With LDA, we obtain for VMoP2 (P3m1) (remark: doubtful: it includes the strain energy of another functional's geometry) an energy relative to the P63/mmc order of 45.36 meV/atom.
Calculations on ordered YAs0.5Sb0.5 (P3m1) with SOGGA (remark: doubtful: it includes the strain energy of another functional's geometry) yield an energy relative to the P63/mmc order of 36.46 meV/atom.